Q: What does r2SCAN give for Nb2HfBa2Cs2O10 [I4/mmm]?
A: The E_form is -3.07 eV per atom.

Q: What does r2SCAN give for Ta6HfCu3O19 [P63/m] (remark: the magnetic order is undecided)?
A: The total magnetic moment per atom is 0.03 μ_B/atom.

Q: What does r2SCAN give for PtHf2N [Cmcm]?
A: The total magnetic moment per atom is 0.00 μ_B/atom.

Q: What does r2SCAN give for InV3O9 [C2/c]?
A: The E_form is -2.38 eV per atom.